Computed values

lithium cadmium phosphide (Li<sub>4</sub>CdP<sub>2</sub>) (space group R-3m) / BLYP (remark: without LO-TO splitting) / highest-frequency Γ mode without LO–TO splitting: 405 cm^-1
Bi2Sb2S3Te3 (space group Cm) / PBE+D3(BJ) / volume per atom: 28.3 Å^3/atom
TiTaC2 (space group P4/mmm) / r2SCAN / volume per atom: 10.7 Å^3/atom
TlPb intermetallic (space group R-3m), (11-20)-oriented surface, 8.6 Å thick / LDA / WF: 4.00 eV
indium scandium gallium oxide (InScGa<sub>2</sub>O<sub>6</sub>) (space group R3) / HSE06+D3(BJ)-ATM (remark: doubtful: it includes the strain energy of another functional's geometry) / energy relative to the composition-weighted average of InGa<sub>3</sub>O<sub>6</sub> and InSc<sub>3</sub>O<sub>6</sub> in their R3 forms: 8.607 meV/atom
R-niobium pentoxide(110) (space group C2/m), 11.0 Å thick / LAK (remark: doubtful: it includes the strain energy of another functional's geometry) / specific surface energy: 0.71 J/m2
In4TeSeS2, neutral Te-on-S antisite (site 1 of 2) in a sheet, 32-atom cell / PBE / vertical distance between the top and bottom atoms: 5.922 angstrom / mean outward NN displacement Δr around the defect: 0.075 angstrom / maximum displacement of a host atom from its unrelaxed position: 0.105 angstrom
rutile VO2 (space group P42/mnm), (100) surface, 9.2 Å film / PBEsol (remark: doubtful: it includes the strain energy of another functional's geometry) / specific surface energy: 0.82 J/m2
Heusler NiCo<sub>2</sub>Ge (space group Fm-3m) / PET-OMat-S (machine-learned potential) / lowest zone-center optical phonon frequency (negative if imaginary): 181.0 cm^-1
FeCo<sub>6</sub>Pt<sub>7</sub> intermetallic (space group P4/mmm) / PBE / cell length a: 2.700 angstrom / c-axis length: 26.14 angstrom
Cs<sub>2</sub>SiCl<sub>5</sub>F (space group I4mm) / LDA / volume per atom: 25.9 Å^3/atom
GaInSSe (space group R3m) / LDA / directionally averaged hole effective mass (harmonic mean): 0.190 m₀
zinc-blende SiGe (space group F-43m), (110) surface, 4.0 Å film, hydrogen-capped / HSE06@PBE / ionisation energy: 5.46 eV
titanium vanadium oxide (Ti<sub>3</sub>VO<sub>8</sub>) (space group Cm) / PBE / cell length a: 12.27 angstrom / cell parameter along the b axis: 3.757 angstrom / c-axis length: 6.586 angstrom / ρ<sub>calc</sub>: 3.690 g/cc / mean NN distance: 1.845 angstrom / β (conventional cell): 107.1 °
L10 CuNi, Au substitutional on Cu (Au<sub>Cu</sub>), 1/16 substitution / PBEsol / substitution energy E<sub>sub</sub>: 0.21 eV
Sn2CGe (space group P63mc) / PBEsol / cell length a: 3.898 angstrom / c-axis length: 13.25 angstrom / ρ<sub>calc</sub>: 6.136 g/cc / mean NN distance: 2.315 angstrom / minimum interatomic distance: 2.196 angstrom
platinum chromium antimonide (PtCrSb<sub>2</sub>) (space group P-3m1) / PBE / computed VBM–CBM gap: 0.00 eV
GeC<sub>7</sub> (space group P-43m) / TPSS (remark: doubtful: it includes the strain energy of another functional's geometry) / ΔE<sub>mix</sub> vs. Fd-3m C and Fd-3m Ge: 730.3 meV/atom
cubic perovskite cesium cadmium fluoride (space group Pm-3m), neutral Cd vacancy (V<sub>Cd</sub>), 40 atoms per supercell / PBEsol (remark: doubtful: the moment doesn't fit the electron count, so bands are partly filled on this k-mesh) / computed maximum gap around the Fermi energy: 3.546 eV / computed electronic gap between occupied and empty levels: 0.000 eV
hafnium molybdenum nitride (HfMoN<sub>2</sub>) (space group P-6m2), (11-20)-oriented surface, 6.0 Å thick / PBEsol / specific surface energy: 1.89 J/m2
Al2NP (space group P3m1), (11-20) surface, 5.2 Å film / PET-OMat-S (machine-learned potential) / specific surface energy: 0.68 J/m2
yttrium monochloride (YCl) (space group R-3m), 2D sheet, 1L / PBEsol / electronic density of states near the Fermi level (within about 0.2 eV): 1.782 states/eV per atom
NbSiC<sub>2</sub> (space group P3m1) / r2SCAN / electronic density of states near the Fermi level (within about 0.2 eV): 0.215 states/eV per atom
LaSbTe(100) (space group P4/nmm), 10.9 Å thick / LDA (remark: doubtful) / electronic density of states near the Fermi level (within about 0.2 eV): 0.454 states/eV per atom